optB88-vdW//rev-vdW-DF2 gives the elementary step *Al(CH3)2 + *MoCl5 → *Al(CH3)2Cl + *MoCl4 on the Mo(110) surface (remark: this method puts whole depositions too far uphill) a reaction energy E_rxn, non-interacting separate adsorbates of -1.01 eV.

RPBE//rev-vdW-DF2 predicts that CH3CHCH2* → CH3CHCH* + H* on Rh(211) (remark: not checked against measurements) has a reaction energy E_rxn, non-interacting separate adsorbates of -0.06 eV.

optB88-vdW//r2SCAN+rVV10 predicts that the reaction HfCp2Cl2 → C10H9Cl2Hf* + H* (by C-H scission; HfCp2Cl2 = dichlorobis(cyclopentadienyl)hafnium) at a full inhibitor layer of (dimethylamino)trimethylsilane (bound by SiMe3(NMe2) → SiC5H14N* + ½ H2; 1.9 per nm²) on bare Ru(0001) (1.57 nm² cell) (remark: not checked against measurements; the inhibitors move aside, over an unknown barrier) has a reaction energy to the adsorbed products, relative to the separated reactants of -0.83 eV.

RPBE//r2SCAN+rVV10 gives the reaction O-H* + O-SiH2I* → (O)2SiH2* + HI (later ligand exchange; following O-H* + SiH2I2 → O-SiH2I* + HI; the grafted Si is bonded to one O of the surface) on amorphous SiO2 with 4.1×10¹⁴ OH/cm² (1.45 nm² supercell) (remark: not checked against measurements; one patch of a glass that a learned potential made) an overall reaction energy, products separated of 0.00 eV, a reaction energy ΔE before by-product desorption, products adsorbed of 0.01 eV and a desorption energy of the volatile product of -0.01 eV.

optB88-vdW//rev-vdW-DF2 gives C2H5* dissociation into CH3* and CH2* on Pt(111) (remark: not checked against measurements) a reaction energy E_rxn, non-interacting separate adsorbates of 0.28 eV.

optB88-vdW//rev-vdW-DF2 gives SiCl4* → SiCl3* + Cl* on Ir(111) (remark: not checked against measurements) a reaction energy E_rxn, non-interacting separate adsorbates of -1.35 eV.

RPBE//rev-vdW-DF2 gives the reaction W(OH)* + H* → W* + H2O* on W(110) (remark: this method puts whole depositions too far uphill) a reaction energy E_rxn, non-interacting separate adsorbates of 1.56 eV.

optB88-vdW//r2SCAN+rVV10 gives the reaction PH3 → PH2* + H* on amorphous HfO2 with 6.7 OH per nm² (1.19 nm² cell) (remark: not checked against measurements; one patch of a glass that a learned potential made; other bonds change too) a reaction energy to the adsorbed products, relative to the separated reactants of 1.20 eV.